Computed values

Formula & Functional & Remark & Harmonic free energy of adsorption at 10 Pa (200 °C) [eV] & Harmonic free energy of adsorption at 10 Pa (300 °C) [eV] & Harmonic free energy of adsorption at 10 Pa (400 °C) [eV] \\
\hline
adsorbed cyclo[C(CH$_{2}$)CHCHCHCH] on Si-terminated ZrSi$_{2}$(021) (lattice setting c < a < b) & optB88-vdW//rev-vdW-DF2 & the same calculation in rev-vdW-DF2 missed its lab check on binding energies & -0.91 & -0.63 & -0.35 \\